When interstitial Si in zinc-blende GaAs (F-43m) is calculated with DD-RSH-CAM (remark: a lower state may be missing; a charge may not be stable; a further charge may be stable; this method missed its lab check), the lowest stable charge state is -1 e. When Mg on Y's site in cubic Y2O3 (Ia-3) (on the 24d site with 6 O neighbours at a mean 2.28 Å) is calculated with HSE06 (remark: not checked against measurements), the lowest stable charge state is -1 e. When arsenic replacing fluorine (As_F) in alpha-CaF2 is calculated with HSE06 (remark: a further charge may be stable), the lowest stable charge state is -2 e. We ran r2SCAN+rVV10 with HSE06 band edges on Y on Sb's site in orthorhombic Sb2Se3 (Pnma) (on the 4c site with 6 Se neighbours at a mean 2.95 Å) (remark: a charge may not be stable; the carriers may be the host's own) and found that its lowest stable charge state is -2 e. When interstitial Ni in wurtzite AlN (P63mc) is calculated with DD-RSH-CAM (remark: a lower state may be missing; a charge may not be stable; this method missed its lab check), the lowest stable charge state is -2 e. We ran DD-RSH-CAM on antimony replacing silicon (Sb_Si) in β-Si3N4 (P63/m) (remark: a charge may not be stable; the carriers may be the host's own; this method missed its lab check) and found that its lowest stable charge state is -5 e. When aluminum replacing molybdenum (Al_Mo) in 3R-MoS2 (R3m) is calculated with DD-RSH-CAM (remark: a charge may not be stable; this method missed its lab check), the lowest stable charge state is -3 e. When a fluorine interstitial (F_i) in rutile TiO2 is calculated with HSE06 (remark: a lower state may be missing; this method missed its lab check), the lowest stable charge state is -1 e. When interstitial Cu in HfO2 (Pca21) is calculated with HSE06 (remark: a lower state may be missing; the carriers may be the host's own; a further charge may be stable; this method missed its lab check), the lowest stable charge state is -1 e. When phosphorus replacing nitrogen (P_N) in sinoite (Si2ON2) is calculated with HSE06 (remark: a charge may not be stable; a further charge may be stable), the lowest stable charge state is -2 e. We ran DD-RSH-CAM on beryllium replacing gallium (Be_Ga) in ZnInGaO4 (R3m) (remark: this method missed its lab check) and found that its lowest stable charge state is -1 e. We ran HSE06 on N on O's site in HfZrO4 (P21) (an ordered alloy, on the 2a site with 2 Zr + 1 Hf + 1 O neighbours at a mean 2.21 Å) (remark: a further charge may be stable; not checked against measurements) and found that its lowest stable charge state is -1 e. When interstitial P in In3AlAs4 (P-43m) (an ordered alloy) is calculated with DD-RSH-CAM (remark: a lower state may be missing; a further charge may be stable; a charge may not be stable; this method missed its lab check), the lowest stable charge state is -1 e. We ran r2SCAN with HSE06 band edges on Zn on Mg's site in rutile MgF2 (P42/mnm) (remark: a charge may not be stable; a further charge may be stable) and found that its lowest stable charge state is -2 e. We ran HSE06 on vanadium (V, which isn't a vacancy) on La's site in hexagonal La2O3 (P-3m1) (remark: a charge may not be stable; this method missed its lab check) and found that its lowest stable charge state is -3 e. When Ba on W's site in 2H-WS2 (P63/mmc) is calculated with DD-RSH-CAM (remark: a charge may not be stable; a further charge may be stable), the lowest stable charge state is -2 e. When phosphorus replacing oxygen (P_O) in tetragonal PbTiO3 (P4mm) (Wyckoff 1b site, 1-fold coordinated by Ti, mean neighbour distance 1.76 Å) is calculated with DD-RSH-CAM (remark: this method missed its lab check), the lowest stable charge state is -1 e. When a substitutional indium impurity (In_C) in C (Fd-3m) is calculated with r2SCAN with HSE06 band edges (remark: this method missed its lab check), the lowest stable charge state is -1 e. When scandium replacing tin (Sc_Sn) in rutile SnO2 is calculated with DD-RSH-CAM (remark: a lower state may be missing; a further charge may be stable; this method missed its lab check), the lowest stable charge state is -1 e. We ran HSE06 on interstitial Ag in CuAu-ordered GaAlAs2 (P-4m2) (an ordered alloy) (remark: a lower state may be missing; the guest may have taken a host atom's site; this method missed its lab check) and found that its lowest stable charge state is -1 e. When nickel replacing cadmium (Ni_Cd) in wurtzite CdS is calculated with r2SCAN+rVV10 with HSE06 band edges (remark: a charge may not be stable; this method missed its lab check), the lowest stable charge state is -1 e. When lanthanum replacing aluminum (La_Al) in rhombohedral AlF3 is calculated with DD-RSH-CAM (remark: a further charge may be stable), the lowest stable charge state is 0.00 e. We ran HSE06 on zinc replacing aluminum (Zn_Al) in Al7BN8 (Cm) (ordered compound, not a random alloy, Wyckoff site 4b, 4 × N at d_avg = 1.90 Å) (remark: a further charge may be stable; not checked against measurements) and found that its lowest stable charge state is -1 e. We ran HSE06 on interstitial As in zinc-blende InP (F-43m) (remark: a lower state may be missing; a further charge may be stable; the guest may have taken a host atom's site; this method missed its lab check) and found that its lowest stable charge state is 0.00 e.